formula & space group & system & functional & result \\
\hline
NpH3 & #164 & under biaxial strain of +3.6% in the (0001) plane & PBEsol & out-of-plane strain ε_⊥ for the (0001) orientation -0.946 % \\
Cd5MgSTe5 & #25 & - & HSE06 & ρ 5.232 g/cm^3; average nearest-neighbor distance 2.765 Å; a 4.558 Å; cell length b 4.558 Å; lattice constant c 19.20 Å; average distance from the Mg site to its 4 nearest neighbors 2.788 Å \\
C6H22Br4N2Sn & #2 & at p = 1 GPa & LDA & conduction-band effective mass 0.95 m_e \\
ZnIn2SnN4 & #6 & - & LDA & volume 14 Å^3/atom \\
CuCo5 & Cmmm & - & mBEEF & net magnetization 1.5 Bohr magnetons per atom \\
Fr2PtF6 & #225 & - & PET-MAD-S 1.6 (machine-learned potential) & longitudinal sound speed in the polycrystalline material 2.679 km/s; shear sound speed (polycrystalline) 1.509 km/s; Debye temperature (elastic) 182.1 K \\
Cu2FeAlO4 & #164 & under biaxial strain of +3% in the (10-10) plane & PET-OMat-S (machine-learned potential) & total energy per atom referenced to zero strain 21.73 meV atom⁻¹; average in-plane stress (tensile positive) 10.49 GPa \\
VMo2Si3C6 & #156 & - & r2SCAN & volume 11 Å^3/atom \\